orthorhombic Pd2GeIn [C222], under 10 GPa by GGA-PBEsol -> density of states within about 0.2 eV of the Fermi energy 0.454 states/eV per atom, average Fermi velocity 6.099 10⁵ m/s
orthorhombic In2Sc2YN5 [Immm], +1.6% (001) biaxial strain by rev-vdW-DF2 -> average electron effective mass 0.15 m₀
α-quartz silicon(IV) oxide, +2.4% biaxial strain parallel to (0001), zero out-of-plane strain by GGA-PBEsol -> strain energy 2.467 meV/atom, ⟨σ_∥⟩ (tension positive) 1.593 GPa
tetragonal TaBiSn2O6 [P4/mmm] by GGA-PBEsol -> ΔH_f -1.42 eV atom⁻¹
trigonal InAuSe2 [P3m1] by PET-OMAD-S (machine-learned potential) -> cell volume per atom 27.4 A^3/atom
orthorhombic SnSi3C4 [Pmm2] by r2SCAN+D3(BJ) -> average electron effective mass 0.29 m₀
Laves phase Bi2Rb by GGA-PBE (remark: doubtful) -> density of states within about 0.2 eV of the Fermi energy 0.654 states/eV per atom
SnHf3S8, ultrathin sheet by SevenNet-l3i5 (machine-learned potential) -> ΔH_f -1.27 eV atom⁻¹
hexagonal CuRh [P-6m2] by GGA-PBEsol -> ΔH_f 0.11 eV atom⁻¹
orthorhombic Hg2SeTe [Pmc2_1], keeping the Pb2SeTe lattice by GGA-PBEsol -> average nearest-neighbor distance 2.699 Å, mean distance between the mercury site and the 6 closest atoms 3.291 Å
trigonal SnSi4C5 [P3m1], +3.38% shear, axes [1-100] and [11-20] by PET-OMAD-S (machine-learned potential) -> strain energy 6.106 meV/atom, τ 5.038 GPa
monoclinic Ni3CoSi4 [Pm] by GGA-PBEsol -> density of states within about 0.2 eV of the Fermi energy 0.292 states/eV per atom